- Zr2VMo (space group R-3m): DFT-PBEsol K_0 136 GPa
- Al4 Co5 Ge1 (space group P4/mmm, #123): DFT-PBEsol K_0 192 GPa
- Cu1 P2 Si1 (space group I-42d, #122): PET-MAD-S 1.6 (machine-learned potential) K_0 93 GPa
- Ga3 Pd1 Sr2 (space group P-6m2, #187): PET-OMat-S (machine-learned potential) K_0 39 GPa
- ordered Cs2Te0.5Se0.5 (space group P4/mmm, #123): PET-OMAD-S (machine-learned potential) K_0 12 GPa
- Mg1 Pb2 S4 Sn1 (space group C2/m, #12): DFT-PBEsol K_0 61 GPa
- V2RhC (space group R-3m): PET-OMat-S (machine-learned potential) K_0 229 GPa
- Au1 La1 Si1 (space group Pmma, #51): PET-OMAD-S (machine-learned potential) K_0 89 GPa
- Mo1 Ni2 Pt2 (space group C2/m, #12): DFT-PBEsol K_0 275 GPa
- Mo3 N2 (space group R-3c, #167): DFT-PBEsol K_0 340 GPa
- Ag1 La2 Y1 (space group P4/mmm, #123): DFT-HSE06 K_0 34 GPa
- In1 Lu1 Pd4 (space group F-43m, #216): SevenNet-0 (machine-learned potential) K_0 143 GPa
- Ag3 Mg4 Sc1 (space group Im-3m, #229): SevenNet-l3i5 (machine-learned potential) K_0 59 GPa
- Ag2 Au1 Cs4 Cu1 Te4 (space group Imm2, #44): DFT-r2SCAN K_0 28 GPa
- ordered Zr0.5Ti0.5GeSi (space group C2, #5): PET-OMAD-S (machine-learned potential) K_0 120 GPa
- Al1 Ca1 Pt1 Sr1 (space group R3m, #160): DFT-PBEsol K_0 28 GPa
- Au1 Pd2 Zn3 (space group P4/mmm, #123): DFT-PBEsol K_0 156 GPa
- Al1 Cu1 Li1 Sc1 (space group F-43m, #216): MACE-MPA-0 (machine-learned potential) K_0 74 GPa
- Cd1 Ge1 Se4 Zn1 (space group I-4, #82): DFT-PBEsol K_0 34 GPa
- GaPO4 (space group C2221): DFT-PBEsol K_0 17 GPa
- Ge2 Ru1 (space group C2/m, #12): DFT-PBEsol K_0 162 GPa
- B2 PdAl (space group Pm-3m): PET-OMAD-S (machine-learned potential) K_0 154 GPa
- ordered Ga0.8Al0.2P0.6As0.4 (space group R3m, #160): PET-MAD-S 1.6 (machine-learned potential) K_0 72 GPa
- Al4 As3 B1 Sb2 (space group Cm, #8): PET-OMat-S (machine-learned potential) K_0 66 GPa